We ran PBE+D3 on Zn6Te3S2Se in P-4m2 (remark: doubtful: it includes the strain energy of another functional's geometry) and found that its formation energy from the elements is -0.58 eV per atom.